CuInS$_4$Sn in I-4, tetragonal
functional: DFT (r2SCAN)
electron effective mass: 0.19 m_0